First-principles data

When Au at the Σ13 (510)[001] symmetric tilt grain boundary in bcc Mo (substituting for Mo 1.6 Å from the boundary plane, one solute atom per 0.76 nm²) is calculated with r2SCAN (remark: this method missed its lab check), the segregation energy from a substitutional site in bulk Mo (negative if bound) is -0.49 eV.